Q: What does BEEF-vdW against the same mixture relaxed again give for Zr2NiSi4SbTe (Cmmm) (compare: mixture)?
A: The BEEF-vdW energy relative to the mixture of competing phases is 42 meV/atom.